Q: What does DFT (r2SCAN) give for B on Zn's site in Zn4SeS3 in P-43m (an ordered alloy)?
A: The nearest-neighbour B–S distance, charge state -1 is 1.91 Å and the displacement of B from the lattice site in charge state -1 is 1.16 Å.

Q: What does DD-RSH-CAM give for a B atom occupying a S lattice site in zinc-blende ZnS (remark: this charge state isn't settled)?
A: The nearest-neighbour B–S distance, charge state +3 is 1.84 Å, the displacement of B from the lattice site in charge state +3 is 2.29 Å, the nearest-neighbour B–Zn distance, charge state 0 is 2.22 Å, the displacement of B from the lattice site in charge state 0 is 0.01 Å, the nearest-neighbour B–Zn distance, charge state -1 is 2.08 Å and the displacement of B from the lattice site in charge state -1 is 0.09 Å.